## ordered Ta₀.₄Nb₀.₆N [P6̄m2], neutral nitrogen vacancy defect (site 3 of 3), 40-atom cell
r2SCAN meta-GGA results
density of states within about 0.4 eV of the Fermi energy: 0.169 states/eV per atom

## magnesium cadmium zinc oxide MgCd₃Zn₄O₈ [P3m1]
DFT (PBEsol) results
effective mass of electrons: 0.10 m_e

## intermetallic WCrAl₁₀ [P312]
rev-vdW-DF2 results
density of states within about 0.4 eV of the Fermi energy: 0.253 states/eV per atom

## Al₄C₂Si, (112̄0)-oriented film, about 7 Å thick (on the ordered crystal's own axes), with Sn for the outermost Si
DFT (PBE) results
mean nearest-neighbour (NN) spacing: 2.052 Å
thickness t measured between outermost atomic centres: 7.222 Å
minimum distance d_min from a substitution site to any atom in the rest of the slab: 2.660 Å

## indium aluminum gallium nitride InAl₃Ga₂N₆ [Cm]
r2SCAN meta-GGA results
ΔH_mix relative to InGa₅N₆ (Cm) and InAl₅N₆ (Cm): -1.585 meV per atom

## intermetallic Fe₃Pt₂Ni₃ [P4̄m2]
MACE-MPA-0 (machine-learned potential) results
Hill shear modulus: 90.97 GPa
Hill-averaged Young's modulus: 237.8 GPa
C11: 287.0 GPa
C12: 172.8 GPa
C13: 164.6 GPa
C33: 269.1 GPa

## Te₆O₁₁Br₂ [Cmcm], sulfur dopant on a bromine site, 1 in 4
PBE+D3 results
total magnetization of the cell: 1 Bohr magnetons
largest on-site spin moment: 0.771 Bohr magnetons

## rutile vanadium dioxide, (001) facet, 7.1 Å film
DFT (PBE) results
specific surface energy: 1.23 J/m²

## B20 PtAl, (001) facet, 7.3 Å film
DFT (PBEsol) results
specific surface energy: 1.64 J/m²

## lithium nitride hydride [I4₁/a], oxygen dopant on a nitrogen site, 1 in 10
DFT (PBEsol) results
computed max. energy gap near EF: 1.960 eV
computed E_gap (HOMO-LUMO): 0.000 eV

## antifluorite potassium hexabromoplatinate(IV), (111) facet, 11.5 Å film
HSE06@PBE results
E_vac − E_CBM: 4.71 eV

## Sn2AsBr [Pmn21]
rev-vdW-DF2 results
computed minimum direct energy gap: 0.754 eV

## intermetallic RhCo [P6̄m2], (112̄0) facet, 3.9 Å film
vdW-DF-cx results
density of states within about 0.2 eV of the Fermi energy: 1.539 states/eV per atom
spin polarization P close to the Fermi level: -13.94 %
largest on-site spin moment: 1.969 Bohr magnetons

## scandium indium gallium oxide ScIn₂GaO₆ [R3], neutral gallium vacancy defect, 40-atom cell
DFT (PBEsol) results
total magnetization of the cell: 2.999 Bohr magnetons
largest on-site spin moment: 0.281 Bohr magnetons

## α-lead(II) oxide, two-dimensional crystal, 2 layers
LAK results
E_vac − E_VBM: 4.37 eV

## NbWS₂Se₂ [P6̄m2], neutral sulfur on the selenium site, 24-atom cell
DFT (PBEsol) results
density of states within about 0.4 eV of the Fermi energy: 0.389 states/eV per atom